Computed values

Within PBEsol on HSE06 geometries, N on O's site next to S on O's site in monoclinic HfO2 in P21/c (charge 0, spin 1/2, on the O site with 4 Hf at a mean 2.20 Å and the O site with 3 Hf at a mean 2.08 Å, about C1 symmetry, nucleus: O with 3 Hf at 2.02 to 2.23 Å, 4.86 Å from the atom with the most spin) (remark: this charge is never the stable one) is found to have a ¹⁷O isotropic hyperfine coupling constant of -5.08 MHz, a ¹⁷O anisotropic hfi parameter (A∥ − a)/2 of -5.52 MHz, a nuclear quadrupole coupling constant of ¹⁷O of 0.55 MHz and an atomic spin population (Voronoi partitioning) of 0.036 electrons.